Calculated properties

We ran DFT-PBEsol on diffusion of the Mo self-interstitial along the coincidence interface of tetragonal MoSi2(110) with TiN(001) (matched at 6:12 surface cells, rotated by 1.7°, TiN strained by 2.7% and -3.8%) (remark: the same calculation in r2SCAN missed its lab check; an idealized interface; the defect's lowest form includes an antisite, and might come apart; a path might leave an antisite behind) and found that its migration barrier (along [-111]) is 2.38 eV, its migration barrier (in the plane, perpendicular to [-111]) is 2.38 eV, its migration barrier in the easiest direction minus the bulk's is 1.14 eV and its migration barrier in the easiest direction minus the bulk's, plus the segregation energy is -5.64 eV.
We ran r2SCAN+rVV10 on SF₆ on α-cristobalite SiO₂(101) with 4.9 single silanols per nm² (coverage 0.61 per nm², intact) and found that its deformation energy of the surface is 0.00 eV, its deformation energy of the adsorbate is 0.00 eV, its interaction energy of the deformed adsorbate and surface is -0.30 eV and its nonlocal dispersion term of the adsorption energy is -0.22 eV.
When the gas-phase dissociative ionization e⁻ + WF2Cl4 → WF2Cl3 + Cl⁺ + 2 e⁻ is calculated with PBE0-D3(BJ)//ωB97X-D3(BJ) (remark: not checked against measurements), the thermochemical threshold energy at 0 K is 15.42 eV.
When the ligand transfer F* + HCOOH → HCOO* + HF, which hands HCOO to a top Hf atom (originally bonded to 5 F and 1 O) on amorphous HfO₂ with 6.7 F/nm² (1.19 nm² cell) is calculated with rev-vdW-DF2//r2SCAN+rVV10 (remark: not checked against measurements; one patch of a glass that a learned potential made; the surface is metastable, as it has a lower form), the adsorption energy before reaction (negative if bound) is -1.29 eV, the reaction energy (from the separated reactants to the separated products) is -0.04 eV, the reaction energy (from the separated reactants to the adsorbed products, before desorption) is -0.60 eV, the desorption energy of the gaseous product is 0.56 eV and the reaction energy (from the separated reactants to the separated products, in the surface's lowest form found) is -0.11 eV.
We ran ωB97X-D3(BJ) on gaseous NbO(OMe)⁻ (quartet, anion of: methoxooxoniobium) (remark: a ground state's spin is unsure) and found that its zero-point energy is 1.168 eV, its lowest harmonic wavenumber is 63 cm-1 and its highest harmonic wavenumber is 2995 cm-1.
We ran scalar-relativistic r2SCAN on an isolated Br⁰–Y⁰ atom pair (lowest electronic state found, spin-unrestricted) and found that its expectation value of S² (0.7 Å apart) is 0.00, its expectation value of S² (0.8 Å apart) is 0.00, its expectation value of S² (0.9 Å apart) is 0.00, its expectation value of S² (1 Å apart) is 2.00, its expectation value of S² (1.1 Å apart) is 2.00 and its expectation value of S² (1.2 Å apart) is 6.01.
We ran DFT-r2SCAN on an O atom (bonded to 2 In and 2 Zn; 3.62 Å from the defect) at interstitial H (charge -1; as a hydroxyl; nearest metals Ga at 2.5 Å, Zn at 2.6 Å, Zn at 2.6 Å, In at 2.6 Å and Zn at 2.7 Å) in amorphous multicomponent oxide with In, Ga and Zn cations in a mole ratio of 1:1:4 (remark: such values missed their lab check; a learned potential made the glass; it may ionize in a larger cell; metals trap two of the electrons, and in HSE06 such forms are almost never as stable as charge +1) and found that its quadrupole coupling C_Q of ¹⁷O is 1.65 MHz and its field-gradient asymmetry η is 0.59.
We ran RPBE on rescaled r2SCAN geometries on O trapped at a vacancy of Al in Al₂Cu (I4/mcm) (O next to 3 Al) (remark: not checked against measurements) and found that its binding energy of interstitial O to the vacancy (positive if they attract, without zero-point energy) is 0.37 eV and its binding energy of interstitial O to the vacancy (positive if they attract, with zero-point energy from r2SCAN) is 0.37 eV.
When the N_O defect in amorphous InGaZnO₄ (at an O site originally bonded to Ga at 1.89 Å, Zn at 2.02 Å, In at 2.18 Å) is calculated with DFT-HSE06 (remark: a learned potential made the glass; not checked against measurements, and a related check on crystals missed; a single hole may be bound too weakly; one site in one model), the effective correlation energy U is 0.44 eV.
When Sb-doped wurtzite AlN with Sb on 33.3% of cation sites (stress-free, one quasi-random Al32Sb16N48 cell, single domain) is calculated with DFT-r2SCAN (remark: the same calculation in r2SCAN+rVV10 missed its lab check; the gap is narrow, which makes responses unsure; functionals disagree widely), the piezoelectric constant d33 is 2.7 pm/V and the piezoelectric constant d33,f of a clamped film (along c) is 2.68 pm/V.
We ran r2SCAN with semicore states on a Zn atom (bonded to 5 O at 1.94 to 2.25 Å) in amorphous In-Ga-Zn oxide (In:Ga:Zn = 2:1:3) (defect-free, quenched sample 2) (remark: such values missed their lab check; a learned potential made the glass) and found that its quadrupole coupling C_Q of ⁶⁷Zn is -25.4 MHz.
When gas-phase CF₃⁺ formation via e⁻ + C₂F₅COF → CF₂CFO + CF₃⁺ + 2e⁻ (parent molecule: pentafluoropropionyl fluoride) is calculated with ωB97M-V//ωB97X-D3(BJ), the thermochemical threshold energy at 0 K is 12.52 eV.
When gaseous GeCl2(OtBu)⁻ (singlet, anion of: (tert-butoxo)dichlorogermanium) is calculated with ωB97X-D3(BJ), the Hirshfeld charge on the Ge atom is 0.13 e, the Hirshfeld charge on each Cl atom is -0.37 e and the Hirshfeld charge on the tert-butoxo ligand is -0.41 e.
When the reaction SiH3CH3(g) → SiH2CH3* + H* (dissociative adsorption; SiH2CH3 goes to the Ga atom and H to the Ge atom) at the two atoms of one dimer (bare Ge and bare Ga) on 2×1 reconstruction of the clean Ge(001) surface (2.56 nm² cell) is calculated with HSE06-D3(BJ)//r2SCAN+rVV10 (remark: r2SCAN+rVV10 missed its lab check on barriers; one fragment hasn't reached its own site), the activation barrier (from the adsorbed state) is 0.76 eV, the transition-state energy (relative to the separated reactants) is 0.18 eV and the overall barrier (largest rise from any state to a later one) is 0.76 eV.
We ran ωB97X-D3(BJ) on gaseous NbO(OMe)2 (name: dimethoxooxoniobium) and found that its zero-point energy is 2.354 eV.
We ran rev-vdW-DF2 on MoO(CH₂CHCHCH₂)* → MoO* + CH₂CHCHCH₂* on Mo(110) (remark: this method missed its lab check; close to its periodic image, so may depend on the cell's size) and found that its activation barrier from the adsorbed reactant is 1.00 eV.